DFT results

DFT-PBEsol predicts that a (110)-oriented surface of Al5CuMn4 [P4/mmm] (5.8 Å thin film) has a mean NN distance of 2.545 Å, a slab thickness d between the centres of the outermost atoms of 4.181 Å and a smallest interatomic separation of 2.499 Å.
DFT (r2SCAN) gives the (010) surface of IrP2 [P21/c] (8.7 Å film) a mean NN distance of 2.235 Å, a slab thickness d between the centres of the outermost atoms of 7.376 Å and a smallest interatomic separation of 2.195 Å.
DFT (r2SCAN) gives the (100) surface of Pt5NiGeSi2 [I-4m2] (7.8 Å film) a mean NN distance of 2.395 Å, a slab thickness d between the centres of the outermost atoms of 6.831 Å and a smallest interatomic separation of 2.326 Å.
DFT (r2SCAN) predicts that the (010) surface of Ag5SnSe6 [C2/m] (5.8 Å film) has a mean NN distance of 2.625 Å, a slab thickness d between the centres of the outermost atoms of 3.618 Å and a smallest interatomic separation of 2.590 Å.
DFT (r2SCAN) predicts that a (100)-oriented surface of ZnPtSr2 [P2_1/m] (17.3 Å thin film) has a mean NN distance of 2.857 Å, a slab thickness d between the centres of the outermost atoms of 15.40 Å and a smallest interatomic separation of 2.574 Å.
DFT (r2SCAN) gives a (010)-oriented surface of Ga5Co2Ba [Immm] (13.7 Å thin film) a mean NN distance of 2.458 Å, a slab thickness d between the centres of the outermost atoms of 12.57 Å and a smallest interatomic separation of 2.245 Å.
DFT (r2SCAN) predicts that a (10-10)-oriented surface of Ag3Pd2Mg3 [P-62m] (12.6 Å thin film) has a mean NN distance of 2.725 Å, a slab thickness d between the centres of the outermost atoms of 10.98 Å and a smallest interatomic separation of 2.634 Å.
DFT (r2SCAN) predicts that a (110)-oriented surface of Zr6Hf3N [Cmc2_1] (8.3 Å thin film) has a mean NN distance of 2.477 Å, a slab thickness d between the centres of the outermost atoms of 6.406 Å and a smallest interatomic separation of 2.151 Å.
DFT (r2SCAN) predicts that a (101)-oriented surface of InRh5Sc4 [P4/mmm] (12.6 Å thin film) has a mean NN distance of 2.659 Å, a slab thickness d between the centres of the outermost atoms of 11.74 Å and a smallest interatomic separation of 2.509 Å.
DFT (r2SCAN) gives the (110) surface of Ti4CuGa5 [P4/m] (4.4 Å film) a mean NN distance of 2.591 Å, a slab thickness d between the centres of the outermost atoms of 3.286 Å and a smallest interatomic separation of 2.512 Å.
hybrid DFT (HSE06) predicts that the (010) surface of InAlN2 [Pna21] (10.0 Å film) has a mean NN distance of 1.915 Å, a slab thickness d between the centres of the outermost atoms of 8.568 Å and a smallest interatomic separation of 1.789 Å.
DFT (r2SCAN) gives a (001)-oriented surface of Sc2SbSe [Pmmn] (20.7 Å thin film) a mean NN distance of 2.805 Å, a slab thickness d between the centres of the outermost atoms of 19.91 Å and a smallest interatomic separation of 2.709 Å.
DFT (r2SCAN) gives a (110)-oriented surface of RhMo4V5 [P4/mmm] (4.3 Å thin film) a mean NN distance of 2.455 Å, a slab thickness d between the centres of the outermost atoms of 2.014 Å and a smallest interatomic separation of 2.449 Å.
DFT (r2SCAN) predicts that a (001)-oriented surface of Sn2Co4ScGe4 [I-42m] (12.4 Å thin film) has a mean NN distance of 2.374 Å, a slab thickness d between the centres of the outermost atoms of 12.15 Å and a smallest interatomic separation of 2.242 Å.
r2SCAN+rVV10 predicts that an isolated sheet of Bi2PbS4 [R-3m] (number of layers: 2) has a mean NN distance of 2.821 Å, an out-of-plane distance between the outermost atoms of 22.92 Å and an average layer-to-layer distance of 12.85 Å.
DFT (r2SCAN) predicts that a (010)-oriented surface of Au3Sb2 [Pbam] (12.6 Å thin film) has a mean NN distance of 2.654 Å, a slab thickness d between the centres of the outermost atoms of 11.40 Å and a smallest interatomic separation of 2.609 Å.